Formula, Space group, Method, Remark, Minimum nearest-neighbour distance for W [angstrom]
tetragonal tungsten trioxide, P4/nmm, DFT (PBE), doubtful, 1.769